Simulation summary

[DFT-PBEsol] VWTa2 (space group P4/mmm): density of states N(E) averaged over approximately EF ± 0.2 eV = 1.209 states/eV per atom, Fermi-surface average of vF = 4.863 10⁵ m/s, shear modulus (VRH average) = 64.48 GPa, Young's modulus (Voigt–Reuss–Hill average) = 176.7 GPa, C11 = 335.6 GPa, C12 = 175.8 GPa
[DFT-r2SCAN] CrB-type molybdenum monoboride, (001) biaxial strain, ε = +0.8%: density of states N(E) averaged over approximately EF ± 0.2 eV = 0.444 states/eV per atom, Fermi-surface average of vF = 5.942 10⁵ m/s, energy difference ΔE with respect to the unstrained lattice = 2.473 meV atom⁻¹, mean biaxial stress (tension positive) = 4.784 GPa
[DFT-HSE06] InCaGe (space group P3m1): density of states N(E) averaged over approximately EF ± 0.2 eV = 0.316 states/eV per atom, Fermi-surface average of vF = 7.105 10⁵ m/s
[SCAN+rVV10] alpha-ditantalum carbide (space group P-3m1): density of states N(E) averaged over approximately EF ± 0.2 eV = 0.229 states/eV per atom
[HSE06+D3(BJ)] tantalum(IV) selenide (space group R-3m): density of states N(E) averaged over approximately EF ± 0.2 eV = 0.410 states/eV per atom, Fermi-surface average of vF = 6.562 10⁵ m/s
[mBEEF] HfNbPtSe6 (space group P3m1): density of states N(E) averaged over approximately EF ± 0.2 eV = 0.287 states/eV per atom
[TM] Sc3AuIn2Al3 (space group P-62m): density of states N(E) averaged over approximately EF ± 0.2 eV = 0.422 states/eV per atom
[DFT-r2SCAN] InZr2N (space group R-3m), fixed Ti2InN cell: density of states N(E) averaged over approximately EF ± 0.2 eV = 0.298 states/eV per atom, Fermi-surface average of vF = 5.124 10⁵ m/s, ħω_p (directional average) = 4.286 eV, in-plane Drude plasma frequency = 4.403 eV, c-axis unscreened plasma energy = 4.040 eV, orientation-averaged ρλ product = 17.17 10⁻¹⁶ Ω m²
[DFT-PBEsol] Ta2VB2 (space group P4/mbm): density of states N(E) averaged over approximately EF ± 0.2 eV = 0.319 states/eV per atom, shear modulus (VRH average) = 209.5 GPa, Young's modulus (Voigt–Reuss–Hill average) = 503.2 GPa, C11 = 553.3 GPa, C12 = 131.0 GPa, C13 = 160.7 GPa
[AM05] GaRhPdTi (space group I-4m2): density of states N(E) averaged over approximately EF ± 0.2 eV = 0.514 states/eV per atom, Fermi-surface average of vF = 2.225 10⁵ m/s
[vdW-DF-cx] SnTaZrSe6 (space group P3m1): density of states N(E) averaged over approximately EF ± 0.2 eV = 0.304 states/eV per atom
[DFT-HSE06] AlZnLa (space group Imm2), biaxially strained by +2% in the (001) plane, cell otherwise fixed: density of states N(E) averaged over approximately EF ± 0.2 eV = 0.342 states/eV per atom, energy difference ΔE with respect to the unstrained lattice = 8.218 meV atom⁻¹, mean biaxial stress (tension positive) = 2.721 GPa
[DFT-HSE06] AlAu6Mo (space group P4/mmm) (remark: not the ground state): density of states N(E) averaged over approximately EF ± 0.2 eV = 0.348 states/eV per atom, spin polarization near the Fermi level = -11.95 %, highest spin magnetic moment among all atomic sites = 3.109 μB
[OFR2] Zr5Ta (space group P-62m): density of states N(E) averaged over approximately EF ± 0.2 eV = 1.290 states/eV per atom
[DFT-PBEsol] FeSc3N (space group Pm-3m): density of states N(E) averaged over approximately EF ± 0.2 eV = 0.977 states/eV per atom, spin polarization near the Fermi level = -25.60 %, shear modulus (VRH average) = 64.84 GPa, Young's modulus (Voigt–Reuss–Hill average) = 162.8 GPa, C11 = 190.9 GPa, C12 = 70.86 GPa
[r²SCAN+SOC] BaIn2Ga2 (space group I4/mmm), at 6 GPa: density of states N(E) averaged over approximately EF ± 0.2 eV = 0.192 states/eV per atom